Computed values

tetragonal RbK₂PdF₅ (P4/mbm, #127), (100) facet, outermost layer K, subsurface 2 F, from the bulk band edges by hybrid DFT (HSE06) → electron affinity χ 2.05 eV
CaZr4(PO4)6 (R-3), (0001) surface, ending in Zr over 3 O, from the bulk band edges by DFT (r2SCAN) → electron affinity χ 2.75 eV
tetragonal La₂Mo₃O₁₂ (P-42₁m, #113), (001) facet, outermost layer O, subsurface Mo, from the bulk band edges by hybrid DFT (HSE06) → electron affinity χ 4.51 eV
cubic Ba₂NbWO₆ (Fm-3m, #225), (110) facet, outermost layer a half layer of O, subsurface Ba₂NbWO₂, from the bulk band edges by r2SCAN+U → electron affinity χ 3.27 eV
monoclinic BaBiO₃ (C2/m, #12), (20-1) facet, outermost layer a half layer of Bi, subsurface 2 O, from the bulk band edges by hybrid DFT (HSE06) → electron affinity χ 2.92 eV
liberite (Li₂BeSiO₄), (011) facet, outermost layer a half layer of Li, subsurface O, from the bulk band edges by DFT (r2SCAN) → electron affinity χ 0.72 eV
tetragonal CaSn₄Te₅ (I4/mmm, #139), (112) facet, outermost layer a half layer of CaTe, subsurface SnTe, from the bulk band edges by hybrid DFT (HSE06) → electron affinity χ 3.45 eV
C-type Sc₂O₃, (201) facet, outermost layer O, subsurface Sc, ScO₂, 2 O and O, from the bulk band edges by DFT (r2SCAN) → electron affinity χ 2.23 eV
SrGeO3 (P21/c), (012) surface, ending in O over 3 O, from the bulk band edges by hybrid DFT (HSE06) → electron affinity χ 2.40 eV
orthorhombic Ba₂HgS₃ (Pnma, #62), (001) facet, outermost layer Hg, subsurface S, from the bulk band edges by hybrid DFT (HSE06) → electron affinity χ 3.69 eV
SmEr3S6 (P21/m), (30-1) surface, ending in S over 2 S, S and 2 S, from the bulk band edges by hybrid DFT (HSE06) (remark: 4f levels left out) → electron affinity χ 4.92 eV
triclinic C₂₀H₂₈N₈Na₂NiO₆ (P-1, #2), (101) facet, outermost layer 2 H, subsurface C₂NH₂ (out of C₄ONH₅), NH₂, C, H, C, NH₂, C₂OH₃ (out of C₄ONH₅), C₂N, C₂OH and O, from the bulk band edges by hybrid DFT (HSE06) → electron affinity χ 1.35 eV
monoclinic Y₂Bi₂O₇ (P2₁, #4), (001) facet, outermost layer O, subsurface Bi, from the bulk band edges by DFT (r2SCAN) → electron affinity χ 4.25 eV
cubic TaRuAs (F-43m, #216), (111) facet, outermost layer As, subsurface Ru, from the bulk band edges by DFT (r2SCAN) → electron affinity χ 4.45 eV
SrNb2O6 (P21/c), (10-1) surface, ending in O (out of Nb2O) over O, O, O, 2 Nb (out of Nb2O) and O, from the bulk band edges by hybrid DFT (HSE06) → electron affinity χ 4.26 eV
monoclinic Ca₂Sb₂S₅ (P2₁/c, #14), (100) facet, outermost layer S, subsurface Ca, from the bulk band edges by hybrid DFT (HSE06) → electron affinity χ 2.84 eV